Cd2Ba3Sb4 (space group C2/m); r2SCAN+rVV10; average QTAIM charge of Ba 1.30 e; average QTAIM charge of Cd 0.18 e; average QTAIM charge of Sb -1.07 e
CmZr2F12 (space group C2/m); r2SCAN meta-GGA; ⟨q_Bader⟩(Cm) 2.72 e; average QTAIM charge of Zr 2.93 e; average QTAIM charge of F -0.71 e